| Crystal | Space group | Case | Theory | Density of states within about 0.4 eV of the Fermi energy [states/eV per atom] |
|---|---|---|---|---|
| ZrMoSi4 (zirconium molybdenum silicide) | P2, no. 3 | - | PBE | 0.316 |
| TiVSi2 (titanium vanadium silicide) | Pmm2, no. 25 | (010) in-plane biaxial strain of +2.4% | PBEsol | 0.718 |